Crystal & Space group & System & Method & Remark & Result \\
\hline
In₂ScYN₄ & Pm & (001) plane strained biaxially by +1.5% & LAK & - & calculated minimum direct band gap 1.859 eV \\
Sn2SSe & Pmn21 & +1% biaxial strain in the (010) plane & rev-vdW-DF2 & - & unit-cell parameter a 4.152 Å; lattice parameter b 11.46 Å; lattice parameter c 4.459 Å; volumetric mass density 5.455 g/cm³; average distance from each atom to its closest neighbor 2.712 Å; shortest Sn–X distance (X in the first shell) 2.639 Å \\
copper aluminum ditelluride & P3m1 & +1% biaxial strain in (0001), no Poisson relaxation & DFT (PBEsol) & without LO-TO splitting & top zone-centre optical mode 350 cm⁻¹ \\
ordered Hf₀.₅Zr₀.₅N & C2/m & -1.5% strain applied along the [001] axis & BLYP & - & density of states within about 0.2 eV of the Fermi energy 0.269 states/eV per atom \\
PdTeSe & P3m1 & (0001) plane strained biaxially by +1.5% & PBE+D3(BJ) & - & out-of-plane strain ε_⊥ for the (0001) orientation -1.798 % \\
Zr₂Mo₃C₃Sn₂ & P3m1 & pressurized to 12 GPa & DFT (PBE) & - & mean atomic volume 16.7 Å3/atom \\
FeCu₂F₅ & C2/c & - & PBE+U & - & enthalpy of formation -1.95 eV/atom \\
RuCoPdNi & Pmmm & - & DFT (PBEsol) & - & magnetic moment per atom 1.02 Bohr magnetons per atom \\
TaNb3Si3Ge & Pm & - & DFT (PBEsol) & doubtful: the cells may differ in a second way, such as a distortion that only some of them made, so their differences needn't come from the stated change & enthalpy of formation -0.39 eV/atom \\
InGaAsSb & Pmm2 & +1.5% biaxial strain in the (010) plane & r2SCAN meta-GGA & - & longest In bond length in the first coordination shell 2.812 Å; out-of-plane strain ε_⊥ for the (010) orientation -0.832 % \\
GaAl₅P₆ & P31m & (0001) plane strained biaxially by -0.8% & DFT (PBE) & - & mean atomic volume 20.6 Å3/atom \\
Ni₂CoFe & Pmm2 & - & PET-OMat-S (machine-learned potential) & - & modulus of rigidity (Hill average) 92.21 GPa; polycrystalline Young's modulus (Hill) 235.6 GPa \\